Calculated properties

[TASK on r2SCAN+rVV10 geometries] Sn-substituted 2H-MoTe2 (P63/mmc, 4.17% of Mo replaced, N_Sn = 5.4×10²⁰ cm⁻³), layered bulk, neutral dopants in a periodic supercell, undoped r2SCAN+rVV10 lattice parameters, without SOC (remark: not checked against measurements): theoretical host bandgap before doping = 1.085 eV